First-principles data

formula, system, theory, remark, energy of the activated complex relative to the reactant in the gas phase [eV]
splitting of surface-bound CH3OH into surface-bound CH3O and H on the ruthenium (10-15) surface already carrying 1.8 ethylcyclopentadienyl ligands per square nanometer, periodic surface cell of 1.69 square nanometres, optB88-vdW//rev-vdW-DF2, the same calculation in rev-vdW-DF2 missed its lab check on clean surfaces' barriers; any barrier to entering the layer is left out, -0.28
the reaction Mo(CH2CHCH2)4* → Mo(CH2CHCH2)3(CH2CHCH)* + H* on Mo(110) precovered with 2.9 CH2CHCH2 per nm², 1.75 nm² cell, rev-vdW-DF2, "this method missed its lab check on clean surfaces' barriers; the layer rearranges into a higher form than its reference, and a lower one may exist; the search may have missed a lower arrangement of the layer; a lower path may have been missed; any barrier to entering the layer is left out", -0.31